bare, unpassivated amorphous HfO₂, surface O atom (bonded to H and 2 Hf; 0.5 Å below the adsorbate-free surface's top heavy atom) beside reacted HBr (split into Br (on Hf) and H (on O)), θ = 0.84 nm⁻² / r2SCAN ΔSCF on r2SCAN+rVV10 geometries (remark: its lab check passed, but had no case like this; one small patch, and a learned potential made the glass; other products may be lower) / O 1s core-level binding energy (CLBE, from the surface's pre-adsorption vacuum level, aligned to one measured peak): 537.18 eV / EB(O 1s) − EB(substrate O 1s): 1.57 eV / initial-state contribution to the O 1s core-level shift relative to the substrate peak: 0.49 eV / final-state (screening) contribution to the O 1s binding energy shift from the substrate line: 1.08 eV